First-principles data

[DFT-r2SCAN] Sn(BF4)2 (No. 5): ¹¹⁹Sn QS = 0.34 mm/s
[r²SCAN+rVV10] bct Sn (No. 139): ¹¹⁹Sn QS = 0.22 mm/s